{"compound": "polar orthorhombic (Pca21) HfO2 with Mg on 3.12% of the cation sites and compensating vacancies on 1.56% of the O sites", "system": "(111) film at 0% biaxial strain, one quasi-random Hf31MgO63 cell, single domain, axis 1 the long one and 3 along the polarization as counted from fluorite", "method": "DFT (r2SCAN)", "remark": "not checked against measurements", "elastic modulus C44 [GPa]": 90, "elastic modulus C55 [GPa]": 83, "elastic modulus C66 [GPa]": 124}
{"compound": "vacancy-compensated Mg-doped Pca2₁ Hf₀.₅Zr₀.₅O₂, Mg on 6.25% of cation sites and vacancies on 3.12% of O sites", "system": "(001) thin film under -2% epitaxial strain, equal biaxial, one Hf₁₅Zr₁₅Mg₂O₆₂ SQS supercell, single-domain, Cartesian 1 along the longest lattice vector of the polar cell, 3 along +P with fluorite as the zero of polarization", "method": "DFT (LDA)", "remark": "not checked against measurements", "elastic modulus C44 [GPa]": 72, "elastic modulus C55 [GPa]": 82, "elastic modulus C66 [GPa]": 113}